DFT results

With DFT (r2SCAN), we obtain for AlHgNb6 (P4/nmm) (temperature: 1000, phases: crystal) a volume of the crystal at 1000 K, by ab initio dynamics of 18.87 Å³ per atom.